Simulation summary

Q: What does the study of adsorption in BEEF-vdW (on RPBE's structures) give for a (11$\bar{2}$0)-oriented surface of Au2 Nb1 (P6/mmm) (slab: large)?
A: The Bayesian error estimate for the CO adsorption energy (BEEF-vdW) is 0.21 eV.

Q: What does the study of adsorption in BEEF-vdW (on RPBE's structures) give for the (110) surface of CaPtSi2 (Cmcm)?
A: The Bayesian error estimate for the CO adsorption energy (BEEF-vdW) is 0.18 eV.

Q: What does the study of adsorption in BEEF-vdW (on RPBE's structures) give for a (131)-oriented surface of C5 Ta2 Zr4 (C2/m)?
A: The Bayesian error estimate for the CO adsorption energy (BEEF-vdW) is 0.36 eV.

Q: What does the study of adsorption in BEEF-vdW (on RPBE's structures) give for the (11-21) surface of Fe2P-type Pt2Ge (P-62m)?
A: The Bayesian error estimate for the CO adsorption energy (BEEF-vdW) is 0.19 eV.

Q: What does the study of adsorption in BEEF-vdW (on RPBE's structures) give for a (001)-oriented surface of ordered Zr$_{0.5}$Ti$_{0.5}$Ni (Amm2) (slab: large)?
A: The Bayesian error estimate for the CO adsorption energy (BEEF-vdW) is 0.22 eV.

Task: estimate the the study of adsorption in BEEF-vdW (on RPBE's structures) result for the (001) surface of Ta3Mo3N4 (P4mm).
Answer: Bayesian error estimate for the CO adsorption energy (BEEF-vdW) 0.14 eV

Task: estimate the the study of adsorption in BEEF-vdW (on RPBE's structures) result for the (110) surface of HfTaV4 (P4/mmm) (slab: large).
Answer: Bayesian error estimate for the CO adsorption energy (BEEF-vdW) 0.32 eV

Task: estimate the the study of adsorption in BEEF-vdW (on RPBE's structures) result for the (210) surface of HfMoGe (Pnma).
Answer: Bayesian error estimate for the CO adsorption energy (BEEF-vdW) 0.14 eV